## Ca1 La2 O6 Rh1 (P2$_{1}$/c)
PBEsol+U results
remark: without LO-TO splitting
highest phonon wavenumber at q = 0 (without LO–TO splitting): 641 cm⁻¹

## B1 Mg8 Rh4 (Fd$\bar{3}$m)
DFT-r2SCAN results
remark: without LO-TO splitting
highest phonon wavenumber at q = 0 (without LO–TO splitting): 552 cm⁻¹